Computed values

At the ωB97X-D3(BJ) level, the gas-phase MoF6 + In(CH3)3 ligand-exchange product complex before dissociation into Mo(CH3)F5 and In(CH3)2F (singlet spin state) shows a d(In–F) for the bond formed by the reaction of 2.18 Å and an In-F MBO (bond formed on reaction) of 0.27.
According to ωB97X-D3(BJ), the initial complex formed by InF3 and Si2Cl6 en route to In(SiCl3)F2 and SiCl3F via gas-phase silylation (singlet spin state) has a distance between the In and F atoms whose bond is broken in the reaction of 1.97 Å, a Mayer bond order of the reaction's scissile In–F bond of 0.67, an internuclear distance R(Si-Si) of the bond that undergoes scission of 2.33 Å, a Mayer index for the Si–Si bond that undergoes scission of 0.89, a d(In–Si) for the bond formed by the reaction of 3.62 Å and an In-Si MBO (bond formed on reaction) of 0.00.